Compound & Space group & System & Theory & Remark & Result & expt. \\
\hline
SiGeS₄ & P1 & - & MACE-MPA-0 (machine-learned potential) & - & polycrystalline shear wave velocity 2.437 km s⁻¹; θD from elastic constants 277.2 K & - \\
AgCo₄Ni₃ & P3m1 & - & DFT (PBEsol) & - & polycrystalline shear wave velocity 2.987 km s⁻¹; θD from elastic constants 444.6 K & - \\
MnFe₂PdPt₂ & P4mm & lattice parameters set to MnFe₂PdNi₂ values & DFT (PBEsol) & - & polycrystalline shear wave velocity 3.211 km s⁻¹; θD from elastic constants 467.4 K & - \\
Ba₃SrFe₂O₉ & P3̄m1 & - & DFT (PBEsol) & - & polycrystalline shear wave velocity 3.043 km s⁻¹; θD from elastic constants 421.4 K & - \\
HfZr₂Pt₄Bi₄ & Aem2 & - & MACE-MPA-0+D3(BJ) (machine-learned potential) & - & polycrystalline shear wave velocity 1.766 km s⁻¹; θD from elastic constants 203.7 K & - \\
AuZnAs & P4̄2m & - & MACE-MPA-0 (machine-learned potential) & - & polycrystalline shear wave velocity 0.899 km s⁻¹; θD from elastic constants 112.2 K & - \\
Mg₃Al₂P₄ & C2/c & - & DFT (PBEsol) & - & polycrystalline shear wave velocity 3.539 km s⁻¹; θD from elastic constants 436.2 K & - \\
TiSiO₄ & Cmmm & - & AM05 & - & polycrystalline shear wave velocity 5.851 km s⁻¹; θD from elastic constants 925.6 K & - \\
CuCdGaS3 & Cm & P1 order with 57% unlike pairs & SevenNet-0 (machine-learned potential) & - & polycrystalline shear wave velocity 2.231 km s⁻¹; θD from elastic constants 269.1 K & - \\
SrCo2GeP & Fmm2 & Fmm2 order & MACE-MPA-0 (machine-learned potential) & - & polycrystalline shear wave velocity 2.419 km s⁻¹; θD from elastic constants 309.7 K & - \\
Ta3WAs4 & Cm & - & MACE-MPA-0 (machine-learned potential) & - & polycrystalline shear wave velocity 2.499 km s⁻¹; θD from elastic constants 322.8 K & - \\
Si4AsN3O2 & Cc & P1 order with 31% unlike pairs & MACE-MPA-0 (machine-learned potential) & - & polycrystalline shear wave velocity 4.349 km s⁻¹; θD from elastic constants 598.2 K & - \\
W₂FePt₉ & P4/mmm & - & DFT (r2SCAN) & - & polycrystalline shear wave velocity 2.132 km s⁻¹; θD from elastic constants 288.6 K & - \\
TiIr₂ & Pnma & - & DFT (r2SCAN) & - & polycrystalline shear wave velocity 2.987 km s⁻¹; θD from elastic constants 405.9 K & - \\
La₃RuGa₂Zn₃ & P6̄2m & - & DFT (PBEsol) & doubtful & polycrystalline shear wave velocity 1.990 km s⁻¹ & - \\
BaFeRhO6 & P312 & at 1.5 GPa & DFT (PBEsol) & doubtful & polycrystalline shear wave velocity 2.686 km s⁻¹; θD from elastic constants 376.8 K & - \\
Ba₂Cu₂Cd₂S₅ & C2/m & - & DFT (r2SCAN) & - & polycrystalline shear wave velocity 2.141 km s⁻¹; θD from elastic constants 249.7 K & - \\
TiNi₇ & P6̄m2 & - & DFT (r2SCAN) & - & polycrystalline shear wave velocity 2.927 km s⁻¹; θD from elastic constants 440.6 K & - \\
Sr4AsBr5 & C2/m & - & DFT (PBEsol) & - & polycrystalline shear wave velocity 1.596 km s⁻¹; θD from elastic constants 160.8 K & - \\
In₄BiAs₂Sb & C2 & - & MACE-MPA-0 (machine-learned potential) & - & polycrystalline shear wave velocity 1.625 km s⁻¹; θD from elastic constants 167.9 K & - \\
HfN & F-43m & - & DFT (PBEsol) & - & polycrystalline shear wave velocity 2.780 km s⁻¹; θD from elastic constants 380.9 K & HfN (B1, Fm-3m): Debye temperature 421 K (calorimetric, computed per mole of metal atoms, not per mole of all atoms, low-temperature specific heat) \\
Ni₇Ge & P6̄m2 & - & DFT (PBEsol) & - & polycrystalline shear wave velocity 2.910 km s⁻¹; θD from elastic constants 441.7 K & - \\
NaCuI6 & P-1 & - & DFT (PBEsol) & - & polycrystalline shear wave velocity 1.006 km s⁻¹; θD from elastic constants 98.35 K & - \\
PdInF₆ & P2₁/c & - & PET-MAD-S 1.6 (machine-learned potential) & - & polycrystalline shear wave velocity 2.095 km s⁻¹; θD from elastic constants 289.4 K & - \\